Calculated properties

Formula, Space group, Case, Theory, Remark, Workfunction [eV]
Sc2S (10-10) surface, P63/mmc, thickness t = 5.9 Å, DFT-r2SCAN, -, 3.4
HfSbS4, -, "P on the S site (next to 2 Hf and 1 Sb) in a sheet, 1 of 24 replaced", DFT-PBEsol, doubtful, 5.9
Pd4Au3Sn2, C2/m, "(010) surface, 4.1 Å film", DFT-r2SCAN, -, 4.8
NbCoGe, Pnma, "(001) surface, 7.1 Å film", vdW-DF3-opt2, -, 4.4
CaScZnGa, -, "film, in (110) orientation,, about 7 Å thick, with barium in place of the outermost calcium", DFT-PBEsol, -, 2.5
Pd5Ag, -, "film, in (010) orientation,, about 12 Å thick, with gold in place of the outermost palladium", DFT-HSE06, -, 5.1
Pt2Ag3, R-3m, "(10-11) surface, 9.6 Å film", DFT-PBEsol, -, 4.9
L21 Rh2NiSn (110) surface, -, thickness t = 4.3 Å, optPBE-vdW, -, 4.8
TiAu, -, "(100) film, about 14 Å thick", DFT-PBEsol, -, 4.6
Ca2Cu2Sn (100) surface, C2/c, thickness t = 14.1 Å, OFR2, -, 2.5
ScGaAl, -, "film, in (001) orientation,, thickness t ≈ 8 Å (ordered-cell indices)", DFT-HSE06, -, 3.4
Ag4Cu (001) surface, C2/c, thickness t = 4.6 Å, DFT (LDA), doubtful, 5.0
Cr3C2 (110) surface, Cmcm, thickness t = 8.0 Å, DFT-HSE06, -, 4.2
NbRh2Al3 (110) surface, P4/mmm, thickness t = 4.2 Å, DFT-PBEsol, "doubtful: the k-mesh, or the interpolation on it, may be too coarse", 4.5
Mg3La3Au2In, P-62m, "(10-10) surface, 19.6 Å film", DFT-r2SCAN, -, 2.8
Co4PtNi3 (11-20) surface, R3m, thickness t = 5.1 Å, DFT-PBEsol, -, 4.7